Simulation summary

- SrLaGaO4 (I4mm), +2% uniaxial strain along [110]: LDA electron band mass 0.67 mₑ
- Si3C2 (No. 8), ε_[010] = +1.6%, uniaxial: PBE longest Si–neighbour distance in the first coordination sphere 2.392 Å, ⟨ε⊥⟩ -0.192 %
- MoAg (Cmmm), -2% biaxial strain in the (100) plane: r2SCAN average volume per atom 16.1 A^3/atom
- Sn2SbPCl2, nanosheet: HSE06@PBE (remark: doubtful) electron affinity (EA) 4.02 eV